Computed values

Crystal	Symmetry	System	Theory	Theoretical E_g [eV]
Cs2CdPbO4	P2/m, #10	-	HSE06	2.20
ordered CuTe0.5S0.5	P21, #4	-	HSE06	0.00
TaH2	-	(111)-oriented slab, ~10 Å thick	HSE06	0.00
NiAs-type CoS (10-10) surface	P63/mmc, #194	film 14.3 angstroms in thickness	MS-PBEl	0.00